Computed values

Formula; Space group; Case; Theory; Remark; Result
monoclinic BaCd2Rb2Se4; C2/m; -; PBEsol; -; E_form -1.1 eV/atom
rhombohedral Mo6Nb; R-3m; (10-11) surface, 7.6 Å thick film; r2SCAN; -; "nearest-neighbor distance averaged over all atoms 2.575 Å; distance between the top and bottom atomic planes of the slab 6.514 Å; shortest nearest-neighbor distance 2.461 Å"
tetragonal Al4As5Ga3P2; I-4m2; neutral V(Ga) (next to 2 As and 2 P), 28-atom simulation cell, with respect to the elemental phases; HSE06; doubtful: it includes the strain energy of another functional's geometry; formation enthalpy 4.9 eV
monoclinic ordered In0.8Ga0.2P0.8Sb0.2; Cm; O(P) (site 2 of 4), substitution level 1/12; optB88-vdW; doubtful: it includes the strain energy of another functional's geometry; energy of substitution -1.3 eV
tetragonal KLi2SbSe4; I-42m; -; PBEsol; -; "elastic constant C13 15.94 GPa; elastic constant C33 23.98 GPa; elastic constant C44 12.13 GPa; Poisson's ratio from the Hill-averaged bulk and shear moduli 0.287; longitudinal sound speed in the polycrystalline material 3.183 km s⁻¹; polycrystalline transverse sound velocity 1.740 km s⁻¹"
tetragonal NaO2Tl; I41/amd; (101) surface, 4.3 Å thick film; WC; -; theoretical smallest direct gap 1.769 eV
monoclinic Hf2Se3TaTe3; Cm; -; r2SCAN; -; DOS within ~0.4 eV of EF 0.371 states/eV per atom
trigonal Ni2PtZn3Zr3; P31m; neutral Ni(Zr), supercell of 27 atoms; SOGGA; -; DOS within ~0.4 eV of EF 0.720 states/eV per atom
tetragonal MoNb2Si2; P4/mbm; -; SCAN; -; DOS within ~0.4 eV of EF 0.565 states/eV per atom
cubic Bi12O20Sn; I23; P(O) (3-fold site), substitution level 1/20; r2SCAN; -; energy of substitution 4.5 eV
cubic AlTi7; Fm-3m; neutral Al(Ti) (next to 2 Al and 10 Ti), Ti-rich limit, 32-atom supercell; PBEsol; -; formation enthalpy -0.2 eV
LaSbP2; Cm; Sr substituting for La, 1 in 9; PBEsol; -; theoretical E_LUMO − E_HOMO 0.000 eV
rhombohedral GaLaPd2; R-3m; Al(Ga), substitution level 1/8; r2SCAN; -; "lattice parameter a 4.413 Å; cell parameter along the c axis 14.77 Å; ⟨dNN⟩ (dopant site, 6-fold coordination) 2.608 Å; volume change per atom 0.131 %"
trigonal As2Mg2Zn; P3m1; Be(Mg) (6-fold site), substitution level 1/12; r2SCAN; -; "lattice parameter a 4.116 Å; cell parameter along the c axis 6.826 Å; ⟨dNN⟩ (dopant site, 6-fold coordination) 2.536 Å; volume change per atom 0.385 %"
trigonal Ge7V10; P-31m; Al(Ge) (6-fold site), dopant: Al, 14.3%; r2SCAN; -; "lattice parameter a 7.342 Å; cell parameter along the c axis 5.029 Å; ⟨dNN⟩ (dopant site, 6-fold coordination) 2.409 Å; volume change per atom -0.125 %"
trigonal Ag3Co4Ir; P3m1; (11-20) surface, 6.7 Å thick film; HSE06; doubtful: it includes the strain energy of another functional's geometry; surface energy γ 1.4 J m-2